Simulation summary

Formula & Space group & Functional & Remark & Energy of mixing from NiPtAl4 and NiPtSi4 in the P4/mmm structure [meV/atom] \\
\hline
Ni2Pt2Al3Si5 & Fmm2 & OFR2 & doubtful: it includes the strain energy of another functional's geometry & -107.3 \\